Ba2SrRuO6 (I4/m), -0.5% biaxial strain in the (001) plane by r2SCAN (remark: not the ground state) -> lowest q = 0 optical phonon frequency ν_opt (minus sign if imaginary) 55.06 cm⁻¹